ordered W₀.₅Mo₀.₅Se₁.₅Te₀.₅ (P3m1) / PBE+D3(BJ) (remark: without LO-TO splitting) / top zone-centre optical mode: 343 cm⁻¹
Cd3SSe2 (Immm) / PBEsol / density: 6.820 g/cc / average distance from each atom to its closest neighbor: 2.741 angstrom / a: 3.906 angstrom / length of lattice vector b: 5.566 angstrom / c-axis length: 11.81 angstrom / ⟨d_NN⟩ (Cd site, 6-fold coordination): 2.777 angstrom